First-principles data

zincblende BN, complex of a Si-for-B substitution and a C-for-B substitution, charge +1, spin 1/2, about Cs symmetry, nucleus: N with 2 B at 1.49 Å and 1 Si at 1.63 Å, 2.07 Å from the atom with the most spin by r2SCAN on HSE06 geometries (remark: this charge is never the stable one) → quadrupolar coupling constant C_Q for nitrogen-14 -1.51 MHz, spin density integrated over the atom's Voronoi cell 0.135 electrons
beta-Si3N4, complex of a P-for-Si substitution and a Ge-for-Si substitution, charge 0, spin 1/2, about C1 symmetry, nucleus: N with 2 Si at 1.66 to 1.69 Å and 1 Ge at 1.88 Å, 1.88 Å from the atom with the most spin by r2SCAN on HSE06 geometries (remark: this charge is never the stable one) → quadrupolar coupling constant C_Q for nitrogen-14 -1.98 MHz, spin density integrated over the atom's Voronoi cell 0.150 electrons
wurtzite AlN, complex of a Sc-for-Al substitution and a Be-for-Al substitution, charge +1, spin 1, about C1 symmetry, nucleus: N with 1 Be at 1.71 Å, 2 Al at 1.94 to 1.97 Å and 1 Sc at 2.14 Å, 3.23 Å from the atom with the most spin by r2SCAN on HSE06 geometries → quadrupolar coupling constant C_Q for nitrogen-14 4.09 MHz, spin density integrated over the atom's Voronoi cell 0.612 electrons
wurtzite GaN in P63mc, Al on Ga's site next to Li on Ga's site, charge -1, spin 1/2, about C1 symmetry, nucleus: N with 3 Ga at 1.94 Å, with the most spin by r2SCAN on HSE06 geometries → quadrupolar coupling constant C_Q for nitrogen-14 3.60 MHz, spin density integrated over the atom's Voronoi cell 0.712 electrons